PdPt7Si4 (I-42m) by r2SCAN => volume 15.4 Å³ per atom
cubic Au3 Cr1 (Pm-3m, no. 221) by PBEsol+DMFT (remark: not the ground state) => largest local d moment surviving at long times in the paramagnet 4.536 μB, max. d-shell μ$_{inst}$ 4.590 μB
tetragonal Co5 Ni1 (P4/mmm, no. 123), cell parameters taken from Rh$_{5}$Ni by PBEsol => magnetization M 1.60 Bohr magnetons per atom
tetragonal Li1 Sc1 Zn1 Zr1 (P4mm, no. 99) by PBEsol => ρ$_{0λ}$ averaged over transport directions 26.05 10⁻¹⁶ Ω m², ρλ perpendicular to the c-axis 28.02 10⁻¹⁶ Ω m², ρλ figure of merit for c-axis transport 22.85 10⁻¹⁶ Ω m², Poisson's ratio (Hill) 0.342
CdIn4P4S (R3m) by PBE0 => computed direct band gap 1.914 eV
YGa2AlN4 (I-4), on the lattice of ScGa2AlN4 by DD-RSH-CAM => computed electronic band gap 4.05 eV
Ga2SeS (P2/m) by r2SCAN => ΔH$_{f}$ -0.65 eV/atom
LaRuIrP2 (I-4m2) by PBEsol => ρλ perpendicular to the c-axis 20.04 10⁻¹⁶ Ω m², ρλ figure of merit for c-axis transport 13.93 10⁻¹⁶ Ω m², Poisson's ratio (Hill) 0.319, longitudinal acoustic velocity (polycrystalline average) 4.667 km s⁻¹, transverse wave speed c$_{T}$ in a polycrystalline solid 2.406 km s⁻¹, Debye temperature Θ$_{D}$ from the average sound velocity 309.5 K
tetragonal Al1 Cu3 (I4/mmm, no. 139) by r2SCAN => DOS near E$_{F}$ (about ±0.2 eV) 0.299 states/eV per atom, mean magnitude of the group velocity on the Fermi surface 9.900 10⁵ m/s
tetragonal lithium tetrachlorogallate (LiGaCl$_{4}$) (I-4, no. 82) by vdW-DF (remark: doubtful: it relaxed to a cell whose proportions differ from the given one's by over 8%) => volume 27.9 Å³ per atom
tetragonal Pd3 V2 (I4/mmm, no. 139) by PET-OMat-S (machine-learned potential) => frequency of the lowest Γ-point optical mode (negative values denote imaginary frequencies) 86.36 cm^-1
tetragonal Hf1 Pd1 Ti1 (P4/nmm, no. 129) by vdW-DF3-opt2 => volume 17.4 Å³ per atom